Computed values

| Formula | Space group | Case | Method | Remark | Ionization potential (IP) [eV] |
|---|---|---|---|---|---|
| ordered Ba<sub>0.5</sub>Sr<sub>0.5</sub>AgP (10-11) surface | P-3m1 | terminated by a half-occupied layer of Sr over Ag, from the bulk band edges | r²SCAN+rVV10 | - | 2.30 |
| hexagonal perovskite Ba<sub>5</sub>Ta<sub>4</sub>O<sub>15</sub> (0001) surface | - | terminated by Ba over 3 O, from the bulk band edges | hybrid DFT (HSE06) | - | 5.84 |
| Ti2Ru3As2 | R3m | (10-11) surface, ending in As over Ru, Ti, Ru, As and Ru, from the bulk band edges | DFT (r2SCAN) | - | 4.29 |
| C<sub>14</sub>H<sub>14</sub>MnN<sub>10</sub> (100) surface | P2<sub>1</sub>/c | terminated by H (out of HN) over C, N, H, C, C, H, H, C, C, H, C, C, H, H, N, N, H, H, C, C, H, C, C, H, H, C, C, H, N, C, N, N, HN and Mn, from the bulk band edges | r²SCAN+rVV10 | - | 4.49 |
| ordered Hg<sub>0.5</sub>Cd<sub>0.5</sub>Te (010) surface | Pmn2<sub>1</sub> | terminated by a half-occupied layer of HgTe over HgTe, from the bulk band edges | hybrid DFT (HSE06) | - | 5.42 |
| Ba₄ErRu₃O₁₂ | Cm, monoclinic | (111̄) slab, BaO-terminated, with BaO beneath, from the bulk band edges | DFT (r2SCAN) | 4f levels left out | 2.68 |
| Ca2CoWO6 | P21/c | (001) surface, ending in Ca2O2 over 2 O, from the bulk band edges | r²SCAN+U | - | 4.31 |
| BaZrGeO5 | C2/c | (110) surface, ending in O over Ba, from the bulk band edges | hybrid DFT (HSE06) | - | 8.16 |